Calculated properties

We ran HISS on substitutional Hf on an In site near the amorphous HfO2/amorphous In2O3 interface (6-coordinated site (all O) in amorphous In2O3, 3.0 Å away from interface 1) (remark: one site in one model; a metastable level in HSE06) and found that its transition level above valence band of amorphous In2O3 (+2/+1) is 1.12 eV.